Task: estimate the PBEsol result for bismuth on the tellurium site (site 1 of 2) in trigonal Zn5CdS4Te2 (P3m1) (sublattice concentration 1/8) (remark: doubtful: the moment doesn't fit the electron count, so bands are partly filled on this k-mesh).
Answer: net μ_spin per cell 0.683 μ_B and highest spin moment of any atom 0.137 μ_B